[DFT-HSE06] Ga2SnTe (space group I-42d): calculated Eg^dir = 0.60 eV
[r2SCAN+rVV10] (0001)-oriented InGaSeS surface (space group P-3m1): specific surface energy = 0.13 J m-2
[DFT-HSE06] CdBe3S4 (space group R3m): calculated Eg^dir = 3.07 eV, calculated Eg^SOC = 2.88 eV, mass per unit volume = 3.32 g cm⁻³, energy above the convex hull of competing phases = 123 meV/atom
[DFT-HSE06] Li2HfN2 (space group P-3m1): calculated band-gap energy = 2.93 eV